With HSE06 hybrid DFT, we obtain for Ba<sub>2</sub>HfO<sub>4</sub> [I4/mmm] a computed bandgap energy of 4.86 eV.
Measurements on MgTe (zincblende, F-43m) find a band gap of 3.4 eV (direct, low temperature). With HSE06 hybrid DFT, we obtain for MgTe [P-3m1] a computed bandgap energy of 2.70 eV.
Calculations on CuSb [P63/mmc] with DFT (PBEsol) yield a computed bandgap energy of 0.00 eV.
Calculations on Ti4Au3N2 [P63/mmc] with r2SCAN meta-GGA yield a computed bandgap energy of 0.00 eV.
With HSE06 hybrid DFT, we obtain for PbTe23S12O84 [P1] a computed bandgap energy of 4.57 eV.
With HSE06 hybrid DFT, we obtain for Er<sub>2</sub>CoSbI<sub>2</sub> [P3m1] (remark: 4f levels left out) a computed bandgap energy of 1.10 eV.
With r2SCAN+D4, we obtain for Bi<sub>4</sub>Sb<sub>2</sub>Te<sub>3</sub> [P-3m1] a computed bandgap energy of 0.00 eV.
Calculations on TbB<sub>3</sub>O<sub>6</sub> [C2/c] with HSE06 hybrid DFT (remark: 4f levels left out) yield a computed bandgap energy of 7.55 eV.
Calculations on Ba<sub>4</sub>HfTiSe<sub>4</sub>S<sub>4</sub> [Cmmm] with HSE06 hybrid DFT yield a computed bandgap energy of 0.89 eV.
Calculations on Cu<sub>2</sub>CdHfS<sub>4</sub> [P-42m] with r2SCAN meta-GGA yield a computed bandgap energy of 1.83 eV.
Calculations on Hf<sub>3</sub>PbB<sub>4</sub> [P-6m2] with r2SCAN meta-GGA yield a computed bandgap energy of 0.00 eV.
Calculations on Cs<sub>2</sub>S<sub>6</sub>O<sub>19</sub> [P-1] with HSE06 hybrid DFT yield a computed bandgap energy of 6.90 eV.